Simulation summary

Zn 3-mer on monolayer hexagonal BN, lowest-energy structure found, unreacted with the surface / rev-vdW-DF2 (remark: the same calculation in r2SCAN+rVV10 missed its lab check) / binding energy per atom against isolated adatoms (positive if bound): 0.06 eV / energy to detach one atom as an isolated adatom: 0.15 eV / energy per atom relative to the bulk metal: 0.92 eV / binding energy per atom against free atoms (positive if bound): 0.18 eV
Re_4/GaN(101̄0) (clean surface), lowest-energy structure found, unreacted with the surface / GGA-PBEsol (remark: the same calculation in r2SCAN+rVV10 missed its lab check; rests on an intact structure that is metastable against reacting with the surface) / binding energy per atom against isolated adatoms (positive if bound): 1.76 eV / energy to detach one atom as an isolated adatom: 2.82 eV / energy to split into adsorbed clusters of 2 and 2 atoms: 2.58 eV
Mg_4/InP(110) (clean surface), lowest-energy structure found, unreacted with the surface / HSE06+D3(BJ)//r2SCAN+rVV10 (remark: the same calculation in r2SCAN+rVV10 missed its lab check; the intact adatom is only metastable; a much lower form may have been missed; rests on an intact structure that is metastable against reacting with the surface; the flat form isn't level) / binding energy per atom against isolated adatoms (positive if bound): -0.17 eV
a 4-atom Nb cluster on hydroxylated monoclinic HfO2(-111), with 2.3 terminal OH and 2.3 bridging OH per nm², lowest form found, unreacted with the surface / HSE06+D3(BJ)//r2SCAN+rVV10 (remark: the same calculation in r2SCAN+rVV10 missed its lab check; rests on an intact structure that is metastable against reacting with the surface) / binding energy per atom against isolated adatoms (positive if bound): 1.59 eV / binding energy per atom against free atoms (positive if bound): 4.38 eV / energy to split into adsorbed clusters of 2 and 2 atoms: 2.49 eV